Within r²SCAN, an O atom (bonded to 1 Ga and 2 Zn; 3.41 Å from the defect) at interstitial H (charge +1; as a hydroxyl; nearest metals Zn at 2.5 Å, Ga at 2.7 Å, In at 2.8 Å, Zn at 2.9 Å and Zn at 3.0 Å) in low-density amorphous structure of InGaZnO4 at 5.53 grams per cubic centimetre (remark: such values missed their lab check; a learned potential made the glass; the sign means little, as η is near 1) is found to have a quadrupole coupling C_Q of ¹⁷O of 5.16 MHz and a field-gradient asymmetry η of 0.92.